Simulation summary

Q: What does r²SCAN give for wurtzite ZnO with 25% Li and 25% B on the cation sublattice (zero pressure, one Zn24Li12B12O48 SQS, single-domain state) (remark: not checked against measurements)?
A: The elastic constant C11 is 151 GPa, the elastic constant C12 is 72 GPa, the elastic constant C13 is 60 GPa, the elastic constant C33 is 120 GPa and the elastic constant C44 is 41 GPa.

Q: What does r²SCAN give for Hf-substituted wurtzite GaN (cation-site fraction 18.8%) with compensating cation vacancies (cation-site fraction 6.25%) (zero pressure, one Ga36Hf9N48 SQS, single-domain state) (remark: not checked against measurements)?
A: The elastic constant C11 is 282 GPa, the elastic constant C12 is 124 GPa, the elastic constant C13 is 104 GPa, the elastic constant C33 is 226 GPa and the elastic constant C44 is 76 GPa.

Task: estimate the HSE06 result for Pca2₁ ZrO2 with Ce on 12.5% of the cation sites, clustered on neighbouring sites (fully relaxed (zero stress), Zr28Ce4O64 supercell, single ferroelectric domain, Voigt axes 1 ∥ long lattice vector and 3 ∥ P counted from fluorite) (remark: not checked against measurements).
Answer: elastic constant C11 319 GPa, elastic constant C22 396 GPa, elastic constant C33 393 GPa, elastic constant C23 136 GPa, elastic constant C13 102 GPa and elastic constant C12 129 GPa

Q: What does r²SCAN give for Ce-substituted Pca2₁ HfO2, 25% of cation sites (stress-free, one Hf24Ce8O64 SQS, monodomain, 1 = long axis, 3 = polarization direction with fluorite as the nonpolar reference) (remark: not checked against measurements)?
A: The elastic constant C11 is 323 GPa, the elastic constant C22 is 386 GPa, the elastic constant C33 is 381 GPa, the elastic constant C23 is 143 GPa, the elastic constant C13 is 116 GPa and the elastic constant C12 is 140 GPa.